DFT results

With AM05, we obtain for trigonal ordered Sn0.25Ge0.625Si0.125 in P3m1 (-3% uniaxial strain along [0001]) an energy relative to the unstrained structure of 8.658 meV atom⁻¹ and a uniaxial stress σ (positive in tension) of -3.701 GPa.